First-principles data

With PBEsol, we obtain for monoclinic P21/c ZrO2 doped with 25% Sn on the cation sites (stress-free, one quasi-random Zr24Sn8O64 cell) (remark: not checked against measurements) a shortest lattice parameter of the pseudocubic cell of 5.141 Å, a length of the middle pseudocubic axis of 5.142 Å and a longest pseudocubic axis of 5.373 Å.
Calculations on Mg in place of one Ta atom 1.3 Å below the Al-terminated Al3Ta(110) surface with rev-vdW-DF2 yield a height of Mg relative to the top atomic plane of the clean surface of -0.70 Å, a distance of Mg from the ideal lattice position of 0.56 Å, a nearest Mg–Al separation of 2.75 Å, a net charge on magnesium (Bader partitioning) of 1.42 e and a maximum host-atom displacement Δr_max of 0.25 Å.
Calculations on V_O in a-In-Ga-Zn-O (In:Ga:Zn = 1:3:6) (154-atom sample no. 2) with DD-PBE0 (remark: a learned potential made the glass; not checked against measurements; corrected for the glass's own relaxation) yield a migration energy for long-range transport measured from the global-minimum site, charge state +2 of 2.01 eV.
Calculations on an ordered monolayer of the carboxylic acid C12H24O3 (R-COOH → RCOO* + H*, R = 11-hydroxyundecyl, H* on a surface anion) on bare (-111) surface of the monoclinic polymorph of HfO2 (4.58 molecules per nm², 2 per cell) with rev-vdW-DF2 (remark: this kind of calculation missed its lab check; such changes were mostly too negative) yield a ΔΦ (vacuum level shift, no band bending) of -0.52 eV.
Calculations on the recoil ejection of F from the surface of slab of Si(100)-(2×1) with each dimer atom capped by one H and HF subsequently added at an areal density of 1.7 nm⁻² (kick along the outward normal to the F atom, which has 1 F-Si bond to the surface and lies 0.13 Å below the highest atom, 1.18 nm² cell at 0 K, one trajectory after a recoil of 7.781 eV) with r2SCAN molecular dynamics yield a max. F restoring force of 3.79 eV/Å, an outward z-displacement of F at max. force of 0.62 Å, a polar angle of the outgoing velocity as the F comes free of 26 degrees, a kinetic energy of F parallel to the surface at the moment of escape of 0.21 eV, a lattice kinetic energy as the departing F atom clears the slab of 0.51 eV and a max atomic displacement (slab atoms, at the time of F escape) of 0.68 Å.
Calculations on gaseous BMe2 (name: dimethylboron) with ωB97M-V//ωB97X-D3(BJ) (remark: not checked against measurements) yield a vertical IE of 7.14 eV, an adiabatic electron affinity (EA_a) of 0.06 eV and a vertical detachment energy of the anion of 0.29 eV.
Calculations on a N-for-O substitution (N_O) in monoclinic ZrO2 (P21/c, No. 14) (threefold O site, charge -1, no free-carrier scattering, 1e20 defects/cm³) with r2SCAN + T-matrix and Boltzmann transport (remark: this method missed its lab check on dopants that give free carriers; the defect's scattering is probably a little low; the host's anharmonic force constants fit less well than usual) yield an average rate of phonon scattering by defects at 1.5 THz of 0.16 ns⁻¹, an average rate of phonon scattering by defects at 2 THz of 0.49 ns⁻¹, an average rate of phonon scattering by defects at 3 THz of 4.5 ns⁻¹, an average rate of phonon scattering by defects at 4 THz of 17 ns⁻¹, an average rate of phonon scattering by defects at 6 THz of 15 ns⁻¹ and an average rate of phonon scattering by defects at 8 THz of 21 ns⁻¹.
With LDA, we obtain for P21/c monoclinic HfO2 with cation-site Y (6.25%) and anion-site F (3.12%) (stress-free, one quasi-random Hf30Y2O62F2 cell) (remark: not checked against measurements) an average ion-clamped dielectric constant ε∞ of 4.87.